HfI4 over Ru(0001) partly covered by a (2×2) O adlayer of one-quarter monolayer in hcp threefold hollows, coverage 0.99 per nm², intact | r2SCAN+rVV10 (remark: partly dissociated, with a bond stretched by over 18%; a bond of the surface opens) | min. d(Hf–Ru), adsorbate Hf to surface Ru 3.07 angstrom | min. d(I–Ru), adsorbate I to surface Ru 2.75 angstrom | min. d(Hf–O), adsorbate Hf to surface O 1.92 angstrom | largest Δr(Hf–I) upon adsorption 0.489 angstrom